Simulation summary

DFT-r2SCAN run on Nb₄MgN₄ (R3̄m) finished: bulk elastic modulus = 262 GPa
DFT-r2SCAN run on AlMo3O8 (P-1) finished: density = 5.84 g/cm3, energy relative to competing phases = 45 meV/atom, atomisation energy per atom = 5.90 eV/atom, density of states at the Fermi level = 0.16 per eV per atom
DFT-r2SCAN run on NiLaC (P4₂/mmc), (113) surface plane, no spin finished: γ_surf = 1.54 J m⁻²
evGW0 run on AlIn₂N₃ (Cmc2₁) finished: calculated bandgap = 2.30 eV